rubidium tellurate [I4/mmm, #139] by r2SCAN+D3(BJ) (remark: without LO-TO splitting) => highest optical phonon frequency at Γ 733 cm⁻¹
Rb<sub>2</sub>SnZn<sub>2</sub>Te<sub>4</sub> [C2/m, #12] by HSE06 => formation enthalpy -0.74 eV atom⁻¹